Simulation summary

Meep, on r²SCAN with the gap of G₀W₀@r²SCAN predicts that BaBiIO2 (Pnma) (gap: G0W0, wavelength: 193, period: 100, width: 30, height: 150) has a polarization extinction ratio (PER) of the wire grid at 193 nm of 37.4 dB and a pass-axis transmittance of the wire grid at 193 nm of 21 %.
Meep, on r²SCAN predicts that Au2MgO4 (I41) (gap: own, wavelength: 193, period: 100, width: 30, height: 150) has a polarization extinction ratio (PER) of the wire grid at 193 nm of 23.2 dB and a pass-axis transmittance of the wire grid at 193 nm of 27 %.
Meep, on r²SCAN with the gap of HSE06 gives Ba3Ca2Ge2N6 (C2/m) a polarization extinction ratio (PER) of the wire grid at 193 nm of 44.0 dB and a pass-axis transmittance of the wire grid at 193 nm of 27 %.
Meep, on r²SCAN with the gap of HSE06 gives hafnium germanate (HfGeO4) (I41/a) a polarization extinction ratio (PER) of the wire grid at 193 nm of 2.0 dB and a pass-axis transmittance of the wire grid at 193 nm of 82 %.